Computed values

| compound | space group | method | result |
|---|---|---|---|
| Ca2MgPd | P4/mmm | DFT (r2SCAN) | width of the photon-energy range with hyperbolic dispersion 0.00 eV; interband ε_2 averaged over 800–2500 nm 25 |
| Sr2YS3 | P-3m1 | DFT (r2SCAN) | Y 4d orbital occupancy per atom 2.0; S 3p orbital occupancy per atom 5.1; centre of gravity of the occupied S 3p states with respect to the Fermi energy -4.63 eV |